First-principles data

the aqueous equilibrium [CeF2(H2O)6]⁺ ⇌ [CeF2(OH)(H2O)2] + 3 H2O + H⁺ / r2SCAN-D4/SMD//B3LYP-D4 with no outer waters and a literature proton hydration energy (remark: the same calculation in ωB97M-V/SMD missed its lab check; the method's mean absolute error on like measurements is 4.0 log units; Ce's f orbital was held fixed, which can move it by several kJ/mol) / pKa at 25 °C: 11.8
interstitial Rh atom in amorphous hydrogenated silicon nitride, a-SiN:H, containing 20 at.% H, -1 charge state, Fermi level at the middle of the gap, averaged over supercells using the most stable site in each / r2SCAN (remark: not checked against measurements; the glass is a bond-switching model; the glass settled further in some cells) / solution energy (against bulk Rh): 1.22 eV / solution energy (against a free Rh atom): -4.19 eV
zinc-blende GeSi (F-43m), C on Si's site, ordered model, neutral / PBEsol / on-site force constant of C (in any direction): 12.1 eV/Å²
aqueous protolysis reaction [In(C₂H₇NO)(H₂O)₄]³⁺ ⇄ [In(C₂H₇NO)(OH)(H₂O)₃]²⁺ + H⁺, ligand, in any protonation state: ethanolamine / PBE0-D3(BJ)/SMD//B3LYP-D4 with no outer waters and a literature proton hydration energy (remark: the same calculation in ωB97M-V/SMD missed its lab check; the method's mean absolute error on like measurements is 4.1 log units) / pKa at 25 °C: 1.3